First-principles data

## Al₂Au₃Cu₃ (#47)
r²SCAN results
remark: metallic, and in good metals electrons carry most of the heat
B/G: 4.87
longitudinal wave velocity: 4.02 km s⁻¹
vt: 1.61 km s⁻¹
mean acoustic wave velocity: 1.83 km s⁻¹
Debye temperature θD: 223 K
glass limit of κ_lat: 0.68 W/(m K)

## GaMgF₆ (#225)
r²SCAN results
remark: metallic, and in good metals electrons carry most of the heat
B/G: 2.83
longitudinal wave velocity: 6.25 km s⁻¹
vt: 3.07 km s⁻¹
mean acoustic wave velocity: 3.44 km s⁻¹
Debye temperature θD: 424 K
glass limit of κ_lat: 1.2 W/(m K)

## silicon monophosphide (#160)
r²SCAN+rVV10 results
B/G: 1.35
longitudinal wave velocity: 5.93 km s⁻¹
vt: 3.62 km s⁻¹
mean acoustic wave velocity: 4.00 km s⁻¹
Debye temperature θD: 435 K
glass limit of κ_lat: 0.98 W/(m K)

## Al₃MnLa (#221)
r²SCAN results
remark: metallic, and in good metals electrons carry most of the heat
B/G: 1.26
longitudinal wave velocity: 5.52 km s⁻¹
vt: 3.43 km s⁻¹
mean acoustic wave velocity: 3.78 km s⁻¹
Debye temperature θD: 413 K
glass limit of κ_lat: 0.93 W/(m K)

## ZnFeY₃ (#12)
r²SCAN results
remark: metallic, and in good metals electrons carry most of the heat
B/G: 2.68
longitudinal wave velocity: 3.86 km s⁻¹
vt: 1.93 km s⁻¹
mean acoustic wave velocity: 2.16 km s⁻¹
Debye temperature θD: 220 K
glass limit of κ_lat: 0.50 W/(m K)

## PdHg₂Tl₂Cl₈ (#12)
r²SCAN+rVV10 results
B/G: 2.24
longitudinal wave velocity: 2.42 km s⁻¹
vt: 1.28 km s⁻¹
mean acoustic wave velocity: 1.43 km s⁻¹
Debye temperature θD: 144 K
glass limit of κ_lat: 0.32 W/(m K)

## NiMgP₂O₇ (#5)
r²SCAN+U results
B/G: 2.06
longitudinal wave velocity: 7.95 km s⁻¹
vt: 4.32 km s⁻¹
mean acoustic wave velocity: 4.82 km s⁻¹
Debye temperature θD: 653 K
glass limit of κ_lat: 1.9 W/(m K)

## CaCoS₂O₈ (#12)
r²SCAN+U results
B/G: 1.94
longitudinal wave velocity: 5.80 km s⁻¹
vt: 3.21 km s⁻¹
mean acoustic wave velocity: 3.57 km s⁻¹
Debye temperature θD: 460 K
glass limit of κ_lat: 1.3 W/(m K)

## C₁₂H₃₂N₂O₂₀P₄Sn₆ (#2)
r²SCAN+rVV10 results
B/G: 1.83
longitudinal wave velocity: 3.84 km s⁻¹
vt: 2.16 km s⁻¹
mean acoustic wave velocity: 2.40 km s⁻¹
Debye temperature θD: 329 K
glass limit of κ_lat: 0.96 W/(m K)

## Ca4SnSb (P4/mmm)
r²SCAN results
remark: metallic, and in good metals electrons carry most of the heat
B/G: 1.62
longitudinal wave velocity: 4.50 km s⁻¹
vt: 2.62 km s⁻¹
mean acoustic wave velocity: 2.90 km s⁻¹
Debye temperature θD: 265 K
glass limit of κ_lat: 0.51 W/(m K)

## SrLaSn6 (P4/mmm)
r²SCAN results
remark: metallic, and in good metals electrons carry most of the heat
B/G: 1.87
longitudinal wave velocity: 3.58 km s⁻¹
vt: 2.00 km s⁻¹
mean acoustic wave velocity: 2.23 km s⁻¹
Debye temperature θD: 218 K
glass limit of κ_lat: 0.46 W/(m K)

## CrCuBaS₃ (#11)
r²SCAN results
B/G: 1.77
longitudinal wave velocity: 4.84 km s⁻¹
vt: 2.75 km s⁻¹
mean acoustic wave velocity: 3.05 km s⁻¹
Debye temperature θD: 332 K
glass limit of κ_lat: 0.77 W/(m K)

## Ca₅Te₄Se (#71)
r²SCAN+rVV10 results
B/G: 1.50
longitudinal wave velocity: 4.38 km s⁻¹
vt: 2.60 km s⁻¹
mean acoustic wave velocity: 2.88 km s⁻¹
Debye temperature θD: 274 K
glass limit of κ_lat: 0.54 W/(m K)

## Ba₅Ge₃F (#140)
r²SCAN results
remark: metallic, and in good metals electrons carry most of the heat
B/G: 1.73
longitudinal wave velocity: 3.23 km s⁻¹
vt: 1.85 km s⁻¹
mean acoustic wave velocity: 2.05 km s⁻¹
Debye temperature θD: 189 K
glass limit of κ_lat: 0.37 W/(m K)

## Cu₂ScAs₂ (#164)
r²SCAN results
remark: metallic, and in good metals electrons carry most of the heat
B/G: 3.16
longitudinal wave velocity: 4.83 km s⁻¹
vt: 2.28 km s⁻¹
mean acoustic wave velocity: 2.56 km s⁻¹
Debye temperature θD: 296 K
glass limit of κ_lat: 0.79 W/(m K)

## Al₅GaRu₆ (#71)
r²SCAN results
remark: metallic, and in good metals electrons carry most of the heat
B/G: 1.93
longitudinal wave velocity: 6.68 km s⁻¹
vt: 3.70 km s⁻¹
mean acoustic wave velocity: 4.12 km s⁻¹
Debye temperature θD: 518 K
glass limit of κ_lat: 1.4 W/(m K)

## CoY (#166)
r²SCAN+rVV10 results
remark: metallic, and in good metals electrons carry most of the heat
B/G: 2.30
longitudinal wave velocity: 4.25 km s⁻¹
vt: 2.23 km s⁻¹
mean acoustic wave velocity: 2.49 km s⁻¹
Debye temperature θD: 263 K
glass limit of κ_lat: 0.61 W/(m K)

## Sn₂CoLa₈ (#12)
r²SCAN results
remark: metallic, and in good metals electrons carry most of the heat
B/G: 2.44
longitudinal wave velocity: 3.11 km s⁻¹
vt: 1.60 km s⁻¹
mean acoustic wave velocity: 1.79 km s⁻¹
Debye temperature θD: 170 K
glass limit of κ_lat: 0.36 W/(m K)

## Ba4SrMg5 (P4/mmm)
r²SCAN results
remark: metallic, and in good metals electrons carry most of the heat
B/G: 1.56
longitudinal wave velocity: 3.23 km s⁻¹
vt: 1.90 km s⁻¹
mean acoustic wave velocity: 2.11 km s⁻¹
Debye temperature θD: 182 K
glass limit of κ_lat: 0.33 W/(m K)

## GaSr₂O₃Cl (#129)
r²SCAN results
B/G: 1.52
longitudinal wave velocity: 5.18 km s⁻¹
vt: 3.07 km s⁻¹
mean acoustic wave velocity: 3.40 km s⁻¹
Debye temperature θD: 404 K
glass limit of κ_lat: 1.0 W/(m K)

## Mg₉Ca₂Ba (#166)
r²SCAN results
remark: metallic, and in good metals electrons carry most of the heat
B/G: 1.50
longitudinal wave velocity: 5.24 km s⁻¹
vt: 3.12 km s⁻¹
mean acoustic wave velocity: 3.45 km s⁻¹
Debye temperature θD: 336 K
glass limit of κ_lat: 0.68 W/(m K)

## InSr₅ (#12)
r²SCAN results
remark: metallic, and in good metals electrons carry most of the heat
B/G: 1.48
longitudinal wave velocity: 2.97 km s⁻¹
vt: 1.77 km s⁻¹
mean acoustic wave velocity: 1.96 km s⁻¹
Debye temperature θD: 160 K
glass limit of κ_lat: 0.27 W/(m K)

## Ga₂AgY (#62)
r²SCAN results
remark: metallic, and in good metals electrons carry most of the heat
B/G: 1.67
longitudinal wave velocity: 4.70 km s⁻¹
vt: 2.71 km s⁻¹
mean acoustic wave velocity: 3.01 km s⁻¹
Debye temperature θD: 336 K
glass limit of κ_lat: 0.79 W/(m K)

## Ca3SnSe4 (Cmmm)
r²SCAN+rVV10 results
B/G: 1.62
longitudinal wave velocity: 4.75 km s⁻¹
vt: 2.76 km s⁻¹
mean acoustic wave velocity: 3.07 km s⁻¹
Debye temperature θD: 307 K
glass limit of κ_lat: 0.65 W/(m K)

## Sn₄InTe₅ (#71)
r²SCAN+rVV10 results
remark: metallic, and in good metals electrons carry most of the heat
B/G: 1.94
longitudinal wave velocity: 3.46 km s⁻¹
vt: 1.91 km s⁻¹
mean acoustic wave velocity: 2.13 km s⁻¹
Debye temperature θD: 201 K
glass limit of κ_lat: 0.41 W/(m K)

## Mg₇Sc (#139)
r²SCAN results
remark: metallic, and in good metals electrons carry most of the heat
B/G: 2.41
longitudinal wave velocity: 5.79 km s⁻¹
vt: 2.99 km s⁻¹
mean acoustic wave velocity: 3.35 km s⁻¹
Debye temperature θD: 352 K
glass limit of κ_lat: 0.82 W/(m K)

## Ag3RuF7 (Cm)
r²SCAN results
B/G: 2.61
longitudinal wave velocity: 3.23 km s⁻¹
vt: 1.63 km s⁻¹
mean acoustic wave velocity: 1.83 km s⁻¹
Debye temperature θD: 227 K
glass limit of κ_lat: 0.63 W/(m K)

## In₂Nb₂Ti₄C (#139)
r²SCAN results
remark: metallic, and in good metals electrons carry most of the heat
B/G: 2.01
longitudinal wave velocity: 5.97 km s⁻¹
vt: 3.26 km s⁻¹
mean acoustic wave velocity: 3.64 km s⁻¹
Debye temperature θD: 424 K
glass limit of κ_lat: 1.1 W/(m K)

## MgB₂C₂ (#64)
r²SCAN results
B/G: 1.48
longitudinal wave velocity: 11.3 km s⁻¹
vt: 6.77 km s⁻¹
mean acoustic wave velocity: 7.49 km s⁻¹
Debye temperature θD: 1053 K
glass limit of κ_lat: 3.1 W/(m K)

## C5H4CoNO3P (P21/c)
r²SCAN+rVV10 results
B/G: 2.27
longitudinal wave velocity: 4.18 km s⁻¹
vt: 2.20 km s⁻¹
mean acoustic wave velocity: 2.46 km s⁻¹
Debye temperature θD: 335 K
glass limit of κ_lat: 1.0 W/(m K)

## La2YGe2 (P4/mbm)
r²SCAN results
remark: metallic, and in good metals electrons carry most of the heat
B/G: 1.66
longitudinal wave velocity: 4.33 km s⁻¹
vt: 2.50 km s⁻¹
mean acoustic wave velocity: 2.78 km s⁻¹
Debye temperature θD: 272 K
glass limit of κ_lat: 0.56 W/(m K)

## LaMnRhSi2 (I-4m2)
r²SCAN results
remark: metallic, and in good metals electrons carry most of the heat
B/G: 1.57
longitudinal wave velocity: 5.75 km s⁻¹
vt: 3.38 km s⁻¹
mean acoustic wave velocity: 3.74 km s⁻¹
Debye temperature θD: 427 K
glass limit of κ_lat: 1.0 W/(m K)